a parallel bilayer of MoS2 in AbA BcB stacking, under a vertical pressure of 2 GPa, sites lettered from the bottom, anions in capitals / r²SCAN+rVV10 (remark: not checked against measurements) / VBM at Γ relative to the vacuum level above -5.596 eV / projected weight of the highest-energy valence band state on layer 1 from the bottom 46 % / projected weight of the highest-energy valence band state on layer 2 from the bottom 54 % / conduction band minimum at K relative to the top vacuum level -4.485 eV / share of the CBM partial charge density in layer 1 from the bottom 100 % / share of the CBM partial charge density in layer 2 from the bottom 0.00 %
a 4-layer stack of WS2 in AbA BaB AcA CaC stacking, sites lettered from the bottom, anions in capitals / HSE06 on r²SCAN+rVV10 geometries (remark: not checked against measurements) / VBM at Γ relative to the vacuum level above -5.581 eV / projected weight of the highest-energy valence band state on layer 1 from the bottom 7 % / projected weight of the highest-energy valence band state on layer 2 from the bottom 34 % / projected weight of the highest-energy valence band state on layer 3 from the bottom 45 % / projected weight of the highest-energy valence band state on layer 4 from the bottom 13 % / conduction band minimum at K relative to the top vacuum level -3.854 eV
5-layer stack of BN in Ab Bc Cb Bc Cb stacking, atomic planes listed from the bottom, A/B/C for anions and a/b/c for cations / rev-vdW-DF2 (remark: not checked against measurements) / vacuum-aligned VBM (upper-side vacuum) -5.900 eV / CBM energy referenced to the top-surface vacuum level -1.820 eV
a 5-layer stack of WSe2 in AbA CaC BcB CbC BaB stacking, sites lettered from the bottom, anions in capitals / optB86b-vdW (remark: not checked against measurements) / vacuum-aligned VBM (upper-side vacuum) -5.073 eV / CBM energy referenced to the top-surface vacuum level -4.010 eV